a-InGaZnO4, Zn atom (bonded to 4 O; to 3 O without the defect; 3.08 Å from the defect) at an O vacancy holding one H (charge -1; as H on metal; the missing O was bonded to 2 Ga and 1 Zn; nearest metals Ga at 1.9 Å, Zn at 2.1 Å, Ga at 2.7 Å, Ga at 3.1 Å and Zn at 3.4 Å) | r2SCAN meta-GGA (remark: such values missed their lab check; a learned potential made the glass; it may ionize in a larger cell; metals trap two of the electrons, and in HSE06 such forms are almost never as stable as charge +1) | C_Q(⁶⁷Zn) 42.7 MHz | quadrupole asymmetry parameter η 0.24